the Ti₆Ni₂N(1 0 0) surface in #12 (thickness t = 10.1 Å) was studied in PBEsol, where its DOS near EF (about ±0.2 eV) equals 1.237 states/eV per atom.
Within HSE06, the Rh₅NiAl₄(1 1 0) surface in #123 (thickness t = 6.3 Å) is found to have a DOS near EF (about ±0.2 eV) of 0.275 states/eV per atom, a spin polarization P close to the Fermi level of 0.94 % and a maximum spin magnetic moment on a single atom of 1.415 μ_B.